According to r2SCAN on r2SCAN+rVV10 geometries, a surface As atom (bonded to 3 Ga, and to Si of the adsorbate; 0.4 Å below the adsorbate-free surface's top heavy atom) beside reacted SiH2Cl2 (split into ClH2Si (on As) and Cl (on Ga)) on bare (110) face of GaAs (coverage 0.74 per nm²) (remark: other products may be lower) has a ground-state Bader charge of As of -0.91 e and a final-state Bader charge of As, including the core-hole charge of -0.95 e.
According to r2SCAN meta-GGA, the As–N complex (As_{Si}–N_{O}) in alpha-quartz silicon dioxide (charge 0, atom: As with 1 N at 1.66 Å and 3 O at 1.72 to 1.73 Å, part of the defect) has a ground-state Bader charge of As of 2.61 e.